First-principles data

* V5S4 (I4/m), substitutional P on the S site, 1 in every 12 substituted: LDA (remark: doubtful: it includes the strain energy of another functional's geometry) ΔE_sub 0.72 eV